Simulation summary

Within r2SCAN+rVV10, the brucite Mg(OH)2(0001) surface is found to have an ionization potential (IP) of 4.73 eV. Within r²SCAN, the (101) surface of CeV4O12 (Pbcn) is found to have an ionization potential (IP) of 8.62 eV. Within r2SCAN+rVV10, the BiTeI(100) surface (F-43m) is found to have an ionization potential (IP) of 5.53 eV. Within r2SCAN+rVV10, the PtSnS(010) surface (Pca2_1) is found to have an ionization potential (IP) of 5.77 eV. The (110) surface of SrLaAlTiO6 (F-43m) was studied in r²SCAN, where its ionization potential (IP) equals 6.45 eV. the Ga4(O2)F10(110) surface (C2/m) was studied in r2SCAN+rVV10, where its ionization potential (IP) equals 8.99 eV. the AlRe3O12(11-20) surface (R3c) was studied in r²SCAN, where its ionization potential (IP) equals 8.58 eV. the orthorhombic NaTaO3(110) surface (Pnma) was studied in r²SCAN, where its ionization potential (IP) equals 5.58 eV. the AgZnF5(100) surface (C2/c) was studied in r²SCAN, where its ionization potential (IP) equals 8.70 eV. Within r²SCAN, the (021) surface of YTiTaO6 (P2/m) is found to have an ionization potential (IP) of 7.42 eV. Within r²SCAN, the (110) surface of MgSnP2 (I-42d) is found to have an ionization potential (IP) of 5.67 eV. The (10-10) surface of Cs2TiMo3O12 (P321) was studied in r²SCAN, where its ionization potential (IP) equals 8.32 eV. Within r²SCAN, the chalcopyrite CuBS2(110) surface is found to have an ionization potential (IP) of 5.54 eV. the KSbTe2(10-14) surface (R-3m) was studied in r2SCAN+rVV10, where its ionization potential (IP) equals 4.53 eV. Within GGA-PBEsol, the spinel-type Li2MoO4(100) surface is found to have an ionization potential (IP) of 7.44 eV. Within r²SCAN, the CsPbBi(010) surface (C222_1) is found to have an ionization potential (IP) of 3.19 eV. Within r²SCAN, the TiNb3O6(10-11) surface (R-3) is found to have an ionization potential (IP) of 4.63 eV. Within r2SCAN+rVV10, the Al3Sb4(11-20) surface (R3m) is found to have an ionization potential (IP) of 4.61 eV. the MgSi2C2(0001) surface (R-3m) was studied in r²SCAN, where its ionization potential (IP) equals 3.34 eV. the Y3NTe3(11-1) surface (P2_1/c) was studied in r2SCAN+rVV10, where its ionization potential (IP) equals 5.14 eV. Within r²SCAN, the BaMg2Bi2(011) surface (Pnma) is found to have an ionization potential (IP) of 3.40 eV. the Ca6N3IBr2(0001) surface (P-3m1) was studied in r²SCAN, where its ionization potential (IP) equals 5.60 eV. Within r2SCAN+rVV10, the BaSrMgP2(130) surface (Cmc2_1) is found to have an ionization potential (IP) of 3.37 eV. Within r²SCAN, the CaSiTeO6(10-12) surface (P6_322) is found to have an ionization potential (IP) of 6.50 eV. the Li2MnF4(110) surface (P4_122) was studied in r2SCAN+U, where its ionization potential (IP) equals 5.38 eV. the cubic antiperovskite Ca3SnO(110) surface was studied in r²SCAN, where its ionization potential (IP) equals 1.87 eV. the PNS(001) surface (P2_12_12_1) was studied in r2SCAN+D4, where its ionization potential (IP) equals 6.96 eV. The (001) surface of Na2MgSiS4 (C2/c) was studied in r2SCAN+rVV10, where its ionization potential (IP) equals 5.91 eV. Within r²SCAN, the (001) surface of Cs4Hg3ZnGa4Te12 (C2/c) is found to have an ionization potential (IP) of 4.32 eV. Within r2SCAN+U, the La2NiMnO6(11-2) surface (P2_1/c) is found to have an ionization potential (IP) of 5.91 eV. the Bi2MoO6(110) surface (Aea2) was studied in r²SCAN, where its ionization potential (IP) equals 6.30 eV. Within r²SCAN, the ordered Ga0.2Al0.8N(11-20) surface (R3m) is found to have an ionization potential (IP) of 5.70 eV.